Calculated properties

DLPNO-CCSD(T)/CBS//B3LYP-D4 plus ωB97M-V/SMD solvation run on reaction of OH⁻ with the SiGe oxide model cluster Ge(OH)3-OSiH3 in water that breaks the Ge–O bond, no further explicit waters, etchant at 1 mol/L, associative path (remark: this method missed its lab check; with so few waters the separated reactants lie too high, so the etchant seems too reactive) finished: ΔG of the reactant complex vs. separated reactants (25 °C) = -57.6 kJ/mol, ΔG at 25 °C from the separated reactants to the first transition state (Ge–O bond formation with hydrogen transfer) = -7.5 kJ/mol, relative Gibbs energy of the intermediate adduct (25 °C, separated reactants taken as zero) = -67.0 kJ/mol, Gibbs free energy of TS2 (Ge–O bond cleavage) relative to the separated reactants at 25 °C = -36.6 kJ/mol, ΔG of the product complex vs. separated reactants (25 °C) = -50.5 kJ/mol